When Cd₃Se₂S [Cc, No. 9] is calculated with r2SCAN+rVV10, the computed energy band gap is 1.1 eV. We ran an optimally tuned hybrid with spin-orbit coupling on spinel CdAl₂O₄ and found that its computed energy band gap is 5.7 eV. We ran HSE06 on strontium manganese arsenide (SrMn₂As₂) [I4/mmm, No. 139] and found that its computed energy band gap is 1.0 eV. When SrAlSiN₃ [P2₁, No. 4] is calculated with HSE06, the computed energy band gap is 4.6 eV. When AgCuZnGeTe4 [I-4] is calculated with r2SCAN, the computed energy band gap is 0.4 eV. When NaSi₂N₃ [Cmc2₁, No. 36] is calculated with HSE06, the computed energy band gap is 5.8 eV. When bismuth scandium sulfide (BiSc₆S₄) [Cmcm, No. 63] is calculated with r2SCAN, the computed energy band gap is 0.0 eV. We ran r2SCAN+rVV10 on Tl₃BS₃ [P2₁/m, No. 11] and found that its computed energy band gap is 1.3 eV. When FeH [Fm-3m] is calculated with r2SCAN, the computed energy band gap is 0.0 eV. When manganese titanium oxide (MnTi₂O₅) [Cmcm, No. 63] is calculated with HSE06, the computed energy band gap is 2.9 eV. We ran r2SCAN on the Ca-Ag-Bi compound CaAgBi [P6₃mc, No. 186] (remark: without spin-orbit coupling) and found that its computed energy band gap is 0.1 eV. We ran r2SCAN on the Sm-Mn-Sn compound Sm₃Mn₄Sn₄ [Immm, No. 71] (remark: 4f levels left out) and found that its computed energy band gap is 0.0 eV. When CaGeF₆ [R3̄, No. 148] is calculated with r2SCAN, the computed energy band gap is 7.5 eV. Measurements on InN (F-43m) find a band gap of 0.61 eV (zincblende, direct). When indium nitride (InN) [F4̄3m, No. 216] is calculated with r2SCAN, the computed energy band gap is 0.0 eV. When Ag2BeGeS4 [I-4] is calculated with HSE06, the computed energy band gap is 2.7 eV. We ran r2SCAN0 on cubic perovskite CaZrO₃ and found that its computed energy band gap is 6.1 eV. Measurements on SiO2 (amorphous, fused silica) find a band gap of 8.9 eV. When SiO₂ [C2/m, No. 12] is calculated with HSE06, the computed energy band gap is 7.3 eV. When rubidium copper tantalum selenide (Rb₂CuTaSe₄) [Fddd, No. 70] is calculated with HSE06 with spin-orbit coupling, the computed energy band gap is 2.9 eV. When sodium barium phosphide (Na₄Ba₃P₄) [Immm, No. 71] is calculated with HSE06, the computed energy band gap is 0.9 eV. When H₂S₅ [C2/c, No. 15] is calculated with DD-RSH-CAM, the computed energy band gap is 4.8 eV. When Bi₂Sn₂Te₂S₃ [P3̄m1, No. 164] is calculated with HSE06, the computed energy band gap is 0.4 eV. When calcium tin sulfide (Ca₄SnS₅) [I4/mmm, No. 139] is calculated with r2SCAN+rVV10, the computed energy band gap is 0.5 eV. We ran HSE06 on SiTeS [P2₁/c, No. 14] and found that its computed energy band gap is 2.7 eV. We ran HSE06 on sodium silver antimonide (Na₃Ag₃Sb₂) [R3̄m, No. 166] and found that its computed energy band gap is 0.7 eV.